Calculated properties

With r2SCAN+rVV10 with HSE06 band edges, we obtain for interstitial Pd in PdSe2O5 in C2/c (remark: further charges may be stable) a (0/1+) charge transition level above the VBM of 1.29 eV and a (0/1+) charge transition level below the CBM of 1.57 eV.